orthorhombic HfO6Pb2Ti (Pmm2, No. 25), neutral interstitial O, supercell size: 30 atoms, reference: pure elements | SCAN (remark: doubtful: it includes the strain energy of another functional's geometry) | energy of formation: 1.18 eV